{"formula": "cubic Cu4OS", "sg": "P-43m", "xc": "PBEsol", "effective mass of electrons [m₀]": 0.17}